DFT results

HSE06@PBE gives a (001) film of TeO2 (about 9 Å thick, with Se for the outermost Te) an IP of 7.20 eV.